Computed values

We ran vdW-DF3-opt2 on CaSnS2 (P4/mmm, no. 123) and found that its bulk modulus is 60 GPa. We ran GGA-PBEsol on SrMg4InPd2 (Immm, no. 71) and found that its bulk modulus is 49 GPa. We ran SevenNet-l3i5 (machine-learned potential) on Sn2PbSi (P-6m2, no. 187) (remark: doubtful: it relaxed to a cell whose proportions differ from the given one's by over 8%) and found that its bulk modulus is 37 GPa. When B2 LuZn (Pm-3m) is calculated with PET-OMAD-S (machine-learned potential), the bulk modulus is 74 GPa. We ran GGA-PBEsol on Zr4AlN3 (Pm-3m) and found that its bulk modulus is 187 GPa. We ran HSE on YPt2Cu (P4/mmm, no. 123) and found that its bulk modulus is 149 GPa. We ran PET-MAD-S 1.6 (machine-learned potential) on Ag2GaAlO4 (P-3m1, no. 164) and found that its bulk modulus is 156 GPa. When Y3CuPd2In3 (P-6, no. 174) is calculated with PET-MAD-S 1.6 (machine-learned potential), the bulk modulus is 79 GPa.